Crystal; Space group; Case; Method; Result
InSe; -; sheet; PBE0@PBE; ionization energy 6.15 eV
WAl5; No. 182; neutral vacant Al site (VAl) (site 2 of 3), 36-atom simulation cell; DFT (PBE); electronic DOS in a window of about ±0.4 eV centered on the Fermi energy 0.269 states/eV per atom